Computed values

At the rVV10 level, xenon(II) fluoride (space group I4/mmm) shows a volume of 20.6 Å³/atom.
According to vdW-DF2, Al5 Ru1 Sc1 (space group P4/mmm) has a volume of 18.2 Å³/atom.